Calculated properties

[HSE06+D3(BJ)] Sn2O3 in C2/m, under biaxial strain of +2% in the (001) plane: lowest q = 0 optical phonon frequency ν_opt (minus sign if imaginary) = 68.30 cm⁻¹
[HSE12+SOC] HfIrCu in Cmcm: cell volume per atom = 16.1 Å^3/atom
[r2SCAN+D3(BJ)-ATM] In4SiGe3O14 in R-3m: static dielectric constant ε0 = 20.7
[MACE-MPA-0 (machine-learned potential)] AgNiTi4 in P4/mmm: largest normal-mode wavenumber at the simulation cell's Brillouin-zone center = 295.8 cm⁻¹
[PBEsol+DMFT] MoTa5 in C2/m: largest paramagnetic-state d-shell local moment at long times = 0.075 μ_B, max. instantaneous d moment = 1.712 μ_B, effective mass enhancement = 1.009
[HSE06] GaCo3Sc2 in R-3m, under uniaxial strain of -0.5% in the [1-100] direction: calculated band gap = 0.00 eV
[PET-OMAD-S (machine-learned potential)] Be2MgTe3 in Cc: E_f = -0.47 eV atom⁻¹
[MACE-MPA-0 (machine-learned potential)] Au3TaSeTe3 in R3m: E_f = -0.28 eV atom⁻¹